DFT results

crystal; space group; case; theory; computed band gap [eV]; observed
87R-carborundum; #160; +0.8% biaxial strain in the (0001) plane; r²SCAN; 2.34; unstrained SiC (4H, P63mc): band gap = 3.25 eV (298 K)
Mo4 Nb1 W2; #12; at 16 GPa; SOGGA; 0.00; -